Si(100)-(2×1), with one OH and one H on each dimer, and every OH on the same side of the row versus amorphous HfO2 with 6.7 OH per nm², initial uptake of MoO2Cl2 after the inhibitor (dimethylamino)trimethylsilane (100 Pa; a full layer wherever it stays), precursor at 10 Pa by transition-state theory on HSE06-D3(BJ)//r2SCAN+rVV10 (no better than guessing on published processes) (remark: r2SCAN+rVV10 missed its lab check on sticking probabilities; first steps on ideal surfaces, not a film's selectivity; one patch of a glass that a learned potential made; this approach missed its lab check on selectivity; uptake on hydroxylated Si may be too low) => log10 of the uptake rate on hydroxylated Si over that on HfO2 (250 °C) -26.6